(100)-oriented calcium orthostannate surface (Pbam, orthorhombic), 5.7 Å thick
functional: optB88-vdW
conduction band minimum below the vacuum level: 3.63 eV

(010)-oriented AlYN2 surface (Pna21, orthorhombic), 14.0 Å thick
functional: DFT-HSE06
conduction band minimum below the vacuum level: 1.45 eV